Computed values

DFT-LDA gives Mg2IrAl3 (R-3m) a D(E) averaged from about 0.4 eV below to about 0.4 eV above E_F of 0.372 states/eV per atom.
DFT (PBEsol) predicts that the (1 0 0) surface plane of CaY2As2 (P4/mbm) (3.9 Å slab) has a γ_surf of 1.47 J m-2.
HSE06 hybrid DFT predicts that the (0 1 0) surface plane of MgCdO2 (Pmmn) (9.0 Å slab) has a computed band gap E_g of 2.75 eV.
HSE06 hybrid DFT predicts that the (11-20) surface of Co2AgAl (P3m1) (8.1 Å film) has a computed band gap E_g of 0.00 eV.
BEEF-vdW predicts that the (1 1 0) surface plane of Ti2CoIn (C2/m) (9.0 Å slab) has a vacuum work function of 3.41 eV.
HSE06 hybrid DFT gives Mg3Cd3S2Se4 (P3m1) a computed largest energy gap near the Fermi level of 2.057 eV and a computed HOMO-LUMO energy gap ΔE_HL of 2.057 eV.
DFT (PBEsol) gives the (0 0 1) surface plane of YPo (Fm-3m) (9.4 Å slab) a D(E) averaged from about 0.2 eV below to about 0.2 eV above E_F of 0.564 states/eV per atom.
HSEsol+SOC predicts that the (100) surface of Ga2STe2 (Imm2) (6.2 Å film) has an ionization potential (IP) of 6.03 eV.
PBEsol+DMFT gives H2VSeO5 (P-1) a highest long-lived on-site d-electron moment in the paramagnetic (PM) phase of 1.039 Bohr magnetons and a maximum instantaneous local moment of a d shell of 1.603 Bohr magnetons.
HSE06 hybrid DFT gives the point defect Cs_K in K2HfNbO6 (Fm-3m) (1 out of 8) a D(E) averaged from about 0.4 eV below to about 0.4 eV above E_F of 0.424 states/eV per atom.
r2SCAN meta-GGA predicts that Ba2Rh (P42/mnm) has an average volume per atom of 40.8 Å^3/atom.
DFT (PBEsol) predicts that the point defect Va_Pt (q = 0) (next to 11 Pt and 1 Sb) in Pt8Sb (I4/mmm) (cell size N_atoms = 27) has a D(E) averaged from about 0.4 eV below to about 0.4 eV above E_F of 0.980 states/eV per atom.
r2SCAN meta-GGA predicts that Hf5Ti3Mo6 (Pm) has a D(E) averaged from about 0.4 eV below to about 0.4 eV above E_F of 1.195 states/eV per atom and an E_mix (ref. Ti4Mo3 and Hf4Mo3, both R-3m) of 10.03 meV per atom.
DFT (PBEsol) predicts that the (1 1 0) surface plane of MnCo5 (P4/mmm) (10.3 Å slab) (remark: doubtful) has a vacuum work function of 4.77 eV.
vdW-DF2 predicts that the (0 0 1) surface plane of La4RuAu (C2/c) (12.2 Å slab) has a vacuum work function of 2.09 eV.
DFT (PBEsol) gives the (11-20) surface of RbBiF6 (R-3) (7.8 Å film) a computed band gap E_g of 3.29 eV.
r2SCAN meta-GGA predicts that the point defect Mo_Ta (next to 6 Ir, 5 Si and 4 Ta) in ZrTa3Ir4Si4 (Pm) (1 out of 6) has an a of 6.422 Å, a b-axis lattice constant of 3.820 Å, a cell parameter along the c axis of 7.293 Å, an average of the 15 shortest interatomic distances from the doping site of 2.943 Å and a change in cell volume per atom of -0.472 %.
DFT (PBEsol) predicts that CdSnS2 (P63mc) has a Debye temperature Θ_D from the average sound velocity of 172.5 K.
DFT (PBEsol) predicts that Co3IrAl2Ga2 (Pmmm) has an E_mix (ref. Co3IrAl4 and Co3IrGa4, both Pmmm) of 1.592 meV per atom, a polycrystalline Poisson's ratio ν (Hill average) of 0.299, a polycrystalline longitudinal elastic wave velocity v_l of 5.888 km/s, a shear sound speed (polycrystalline) of 3.153 km/s and a Debye temperature Θ_D from the average sound velocity of 457.9 K.
r2SCAN meta-GGA predicts that the point defect Zn_Nb (q = 0) in TiNbPdZn (P4mm) (cell size N_atoms = 32) has a mean outward relaxation of the nearest neighbours around the defect of -0.033 Å and a maximum atomic displacement in the host lattice of 0.088 Å.
r2SCAN meta-GGA gives the (010) surface of MnPt2Zn8 (Immm) (10.5 Å film) (remark: not the ground state) a D(E) averaged from about 0.2 eV below to about 0.2 eV above E_F of 0.333 states/eV per atom and a maximum local spin moment of 4.108 Bohr magnetons.
DFT-LDA predicts that the (001) surface of ScPdP (Pnma) (11.2 Å film) (remark: doubtful: it includes the strain energy of another functional's geometry) has a γ_surf of 2.22 J m-2.
r²SCAN+SOC gives Ti6CuAlGa (P-6) an average volume per atom of 16.2 Å^3/atom.
r2SCAN meta-GGA predicts that Ba3CaS4 (Cmmm) has a compression modulus of 47 GPa.
GAM predicts that Ba5Sr4 (I4/mmm) has a computed band gap E_g of 0.00 eV.
HSE06 hybrid DFT predicts that TiMo2Si5Ge (C2) has a computed band gap E_g of 0.00 eV.
PET-OMAD-S (machine-learned potential) predicts that the point defect As_P in CaIrNiP2 (I-4m2) (1 out of 10) has a substitution energy of 0.68 eV.
DFT (PBEsol) predicts that Mn3Co5Ni2 (P4/mmm) (remark: not the ground state) has a magnetization M of 0.96 Bohr magnetons per atom.
DFT (PBEsol) gives Zr4NbZn5 (P4/mmm) (remark: doubtful: the cell is unstable against strain in DFT) a C11 of 105.4 GPa, a C12 of 154.6 GPa, a C13 of 110.2 GPa, a C33 of 149.2 GPa and a C44 of 66.89 GPa.
r2SCAN meta-GGA gives the (1 0 0) surface plane of Ca2Au2Cu (Immm) (4.2 Å slab) a vacuum work function of 3.30 eV.
SevenNet-0 (machine-learned potential) gives Ge3Bi10Se2Te21 (P3) (near pair) (remark: doubtful: it includes the strain energy of another functional's geometry) an energy of the pair relative to the two isolated defects of 0.476 eV.
r2SCAN meta-GGA gives Ti2TaMo2 (R-3m) a D(E) averaged from about 0.4 eV below to about 0.4 eV above E_F of 1.042 states/eV per atom.